We ran GGA-PBE on WVO₄ (space group Cmmm) (-0.5% [010] uniaxial strain) and found that its maximum first-shell O–neighbour separation r_max is 2.023 angstrom and its strain averaged over the two transverse directions is 0.101 %.